DFT results

vacuum-separated Hf$_{0.5}$Zr$_{0.5}$O$_{2}$ (001) slab containing 4 cation layers and constructed from the monoclinic structure (space group P21/c), Hf and Zr in alternate planes, bare by r2SCAN on r2SCAN+rVV10 geometries (remark: not checked against measurements) => surface energy per unit area (mean of both faces) 1.64 J/m^2, total energy relative to the bulk m-phase (P21/c) 682.0 meV per cation, E(parent bulk) − E(monoclinic P21/c bulk) 0.3 meV per cation, magnitude of the vacuum potential step across the slab 0.05 eV
HF/anatase-TiO$_{2}$(101) (coverage 2.6 nm⁻², clean starting surface), removal of one surface atom as H2O(g), 1.16 nm² cell by rev-vdW-DF2//r2SCAN+rVV10 (remark: not checked against measurements; an upper bound) => E$_{rem}$, lowest value among the sites found, any ligands sourced from the surface 1.11 eV
gaseous MnS2, name: manganese disulfide by PBE0-D3(BJ)//ωB97X-D3(BJ) (remark: not checked against measurements) => ionisation energy (vertical) 9.02 eV, adiabatic IP (cation undergoes rearrangement) 8.20 eV, vertical EA 3.12 eV, EA (adiabatic) 3.12 eV, VDE of the anion 3.13 eV
AlN(0001), with NH2 on three in four of the top Al atoms and NH3 on the rest, carrying the product of Ru(tmm)(CO)3 → Ru(tmm)(CO)2* + CO, reaction Ru(tmm)(CO)2* + H2 → Ru(tmm)(CO)(H2)* + CO, 1.00 nm² cell, gas at 10 Pa by transition-state theory on HSE06-D3(BJ)//r2SCAN+rVV10 (remark: not checked against measurements; the adsorbed and transition states count from slightly different forms of the surface; the polar slab has an unscreened field; the precursor's own reaction is doubtful; the reference surface relaxed to a lower form; with estimated vibrations) => log10 of the first-order rate constant for reaction of the adsorbed species, in s⁻¹, at 250 °C -8.8
reaction Al(CH3)3* → Al(CH3)2* + CH3* on Al/Ni-terminated NiAl(110) precovered with 0.6 iPr-amd per nm², 1.64 nm² cell, iPr-amd: N,N'-diisopropylacetamidinate by RPBE//rev-vdW-DF2 => activation barrier relative to the adsorbed reactant 0.34 eV, apparent activation energy relative to the gas-phase reactant 0.41 eV
reaction RuOBr$_{2}$(g) → RuBr$_{2}$(g) + O(g) by ωB97M-V//ωB97X-D3(BJ) (remark: not checked against measurements; unsure, as CCSD(T) disagrees; a ground state's spin is unsure) => energy required to break the bond at T = 0 K 4.09 eV
a free-standing (101) film of 8 cation layers cut from polar orthorhombic (Pca21) ZrO2, polar axis c, with 1 H2O taken up on each face and 1 × (H⁺ taken off on the positive face and H⁺ added on the negative face) per 37 Å² cell by r2SCAN+rVV10 (remark: not checked against measurements; sensitive to the arrangement of H; the k-mesh can miss a band edge) => electron affinity from the bulk CBM at the positive polar surface 1.85 eV, bulk-referenced electron affinity (negative polarization face) 2.28 eV
amorphous indium-gallium oxide (1:1 In:Ga), O atom (bonded to 2 In and 1 Ga; 2.49 Å from the defect) at an O vacancy holding one H (charge +1; as H on metal; the missing O was bonded to 2 In and 2 Ga; nearest metals In at 2.2 Å, Ga at 2.4 Å, Ga at 2.4 Å, In at 2.8 Å and Ga at 3.4 Å) by HSE06 on r2SCAN geometries (remark: such values missed their lab check; a learned potential made the glass) => nuclear quadrupole coupling constant C_Q of ¹⁷O 5.56 MHz
Ni at the Σ5 (310)[001] symmetric tilt grain boundary in bcc Mo, substituting for Mo, 1.27 solute atoms per nm² by r2SCAN => shortest nickel-molybdenum distance 2.50 Å, Ni solute Bader net charge -0.59 e, dilation normal to the GB plane relative to the clean GB -0.05 Å
4H-SiC [P63mc], Pt on C's site, 4H polytype, quasi-cubic (k) C site, neutral, averaged over directions by r2SCAN + T-matrix and Boltzmann transport (remark: this method missed its lab check) => phononic thermal conductivity at 300 K with 1 × 10¹⁷ defects per cubic centimeter 423 W/m·K, lattice thermal conductivity (LTC) with 1 × 10^18 defects/cm^3 at T = 300 K 390 W/m·K, lattice thermal conductivity κ$_{l}$ (300 K, 1e19 defects/cm³) 280 W/m·K, κ$_{ph}$ (T = 300 K, N$_{def}$ = 1 × 10²⁰ cm⁻³) 113 W/m·K
gas-phase dissociative electron attachment e⁻ + CoCl2(PMe3) → CoCl(PMe3)⁻ + Cl by r2SCAN-D4//ωB97X-D3(BJ) (remark: not checked against measurements; a ground state's spin is unsure) => thermochemical threshold E$_{th}$(0 K) 2.82 eV
interfacial boron interstitial in coincidence-matched Al$_{3}$Sc(111)/Ru(0001), one solute atom per 0.87 nm², matched at 3:13 surface cells, rotated by 16.1°, Ru strained by 2.7% and 2.7% by RPBE (remark: not checked against measurements; an idealized interface, with no sites tried inside the Ru) => most negative segregation energy from an interstitial site in bulk Al$_{3}$Sc (negative if segregation is favoured) -1.30 eV